## In5Ge(111) slab (Cmmm, orthorhombic)
DFT (r2SCAN) results
remark: perhaps lowered by a distortion
surface energy: 0.31 J/m2

## Ca3GeO(010) slab (Pnma, orthorhombic)
DFT (r2SCAN) results
remark: may be polar
surface energy: 1.12 J/m2

## Nb3AlN(110) slab (Cmcm, orthorhombic)
DFT (r2SCAN) results
surface energy: 2.54 J/m2

## LiZrGa2(100) slab (P4/mmm, tetragonal)
DFT (r2SCAN) results
surface energy: 1.29 J/m2

## Ca4ZnO5(001) slab (I4, tetragonal)
r2SCAN+rVV10 results
surface energy: 0.92 J/m2

## TaV2C (Cm), (100) surface
DFT (r2SCAN) results
surface energy: 2.11 J/m2

## Pt31WS32(101) slab (Imm2, orthorhombic)
DFT (r2SCAN) results
surface energy: 1.09 J/m2

## Li2CuF4(010) slab (Pc, monoclinic)
DFT (r2SCAN) results
surface energy: 0.39 J/m2

## antiperovskite Ca3TlN(211) slab
DFT (r2SCAN) results
surface energy: 0.88 J/m2

## BaTaO3(111) slab (Pm-3m, cubic)
r2SCAN+rVV10 results
surface energy: 1.74 J/m2

## Ca7CrV8O16(01-1) slab (P1, triclinic)
DFT (r2SCAN) results
surface energy: 0.99 J/m2

## zirconium dodecaboride (ZrB12) (Fm-3m, cubic), (110) surface
r2SCAN+rVV10 results
surface energy: 2.86 J/m2